At the HSE06 level, the (101) surface plane of Hg₂SnSiP₄ (#82) (top layer half a layer of P, then Hg, P and Sn, from the bulk band edges) shows an ionization energy of 5.03 eV.

At the HSE06 level, the (101̄) surface plane of Ba₂SnTe₂S₂ (#11) (top layer Ba, then Te, from the bulk band edges) shows an ionization energy of 4.47 eV.

At the r²SCAN level, the (100) surface plane of ordered Mg₀.₅Zn₀.₅O (#26) (top layer ZnO, then MgO, from the bulk band edges) shows an ionization energy of 6.85 eV.

At the r2SCAN+U level, the (010) surface of Ba2NdMoO6 (P-1) (ending in half a plane of Nd over BaO2, from the bulk band edges) (remark: The ionisation energy lies outside the usual range, so it may be wrong; 4f levels left out) shows an ionization energy of 1.71 eV.

At the HSE06 level, the (110) surface plane of CaZnO₂ (calcium zinc oxide) (#33) (top layer O, then Ca and Ca, from the bulk band edges) shows an ionization energy of 4.44 eV.

According to HSE06, the (10-1) surface of C5H6O6U (P21/c) (ending in half a plane of O over H (out of HCO2), O (out of UH2C3O2), half a plane of H, UH2C3O (out of UH2C3O2), CO, CO2 (out of HCO2), H, half a plane of O and H, from the bulk band edges) has an ionization energy of 8.68 eV.

At the r²SCAN level, the (101) surface plane of HfTi₂Ni₄Sb₄ (hafnium titanium nickel antimonide) (#121) (top layer Ni, then TiSb, from the bulk band edges) shows an ionization energy of 4.59 eV.

According to r²SCAN, the (001) surface plane of calcium ferrite-type CaAl₂O₄ (#62) (top layer O, then CaO, from the bulk band edges) has an ionization energy of 6.92 eV.